CuPt₂O₃ (copper platinum oxide) in #139 by DFT (PBE) -> ρ_calc 11.89 g cm⁻³, mean distance to the closest neighbouring atom 2.134 Å, cell length a 3.240 Å, c 13.35 Å, ⟨d_NN⟩ (Pt site, 6-fold coordination) 2.246 Å
ordered Mg₀.₅Cd₀.₅Te in #122, +3% uniaxial deformation along [001] by DFT (PBEsol) -> strain energy 2.177 meV per atom, stress along the uniaxial loading direction (positive for tension) 0.721 GPa
BaPbZr₂O₆ (barium lead zirconium oxide) in #25, under biaxial strain of -1% in the (001) plane by DFT (PBEsol) (remark: without LO-TO splitting) -> ω_max(Γ) 737 cm^-1
Mg1 N2 Si1 in #160 by DFT (r2SCAN) -> average volume per atom 10.8 A^3/atom
Cd3 Hg3 S4 Se2 in #8, uniaxial strain ∥ [100]: +1.6%, transverse dimensions constant by Stillinger-Weber (force field) -> strain energy 2.067 meV per atom, stress along the uniaxial loading direction (positive for tension) 1.584 GPa
MnAu intermetallic in #221 by DFT (PBE) (remark: not the ground state) -> magnetization M 2.06 μ_B/atom
Ge11 Si1 in #8 by DFT (LDA) (remark: doubtful: it includes the strain energy of another functional's geometry) -> formation energy 0.01 eV per atom
TiTaAl₄ intermetallic in #74, +1.5% uniaxial deformation along [010] by DFT (PBEsol) -> theoretical band gap 0.00 eV
Cd8 S4 Se3 Te1 in #6 by MACE-MPA-0+D3(BJ) (machine-learned potential) -> formation energy -0.58 eV per atom
HfZr₄Ti₃Si₈ (hafnium zirconium titanium silicide) in #6 by DFT (PBE) -> shortest Ti–neighbor distance in the first coordination shell 2.597 Å, maximum distance from Ti to its first-shell neighbors 2.829 Å
WVC₂ (tungsten vanadium carbide) in #25, shear strain of +2.4% between the [001] and [100] directions by DFT (r2SCAN) -> density of states within about 0.2 eV of the Fermi energy 0.729 states/eV per atom, ⟨v_F⟩ 2.920 10⁵ m/s, strain energy 3.037 meV per atom, shear stress τ 4.113 GPa
TeF4 in P212121, +1.5% shear strain between [001] and [010] by PBE+D3(BJ) -> hole eff. mass (directional harmonic avg.) 0.686 m_0, strain energy 0.206 meV per atom, shear stress τ 0.265 GPa
Cl2 Ge1 La2 in #166 by hybrid DFT (HSE06) -> theoretical band gap 0.57 eV
Zr₂Ti₂VN₅ (zirconium titanium vanadium nitride) in #166 by DFT (PBE) (remark: doubtful: it includes the strain energy of another functional's geometry) -> formation energy -1.53 eV per atom
Mo₂RuCu intermetallic in #99 by PET-OMat-S (machine-learned potential) (remark: without LO-TO splitting) -> ω_max(Γ) 218 cm^-1
MgTe (magnesium telluride) in #225, starting from the halite prototype by DFT (PBEsol) -> ρ_calc 4.898 g cm⁻³, mean distance to the closest neighbouring atom 2.953 Å, cell length a 5.906 Å, smallest separation between any magnesium atom and another atom 2.953 Å; vs measured: MgTe (wurtzite, P63mc): density 3.85 g/cm³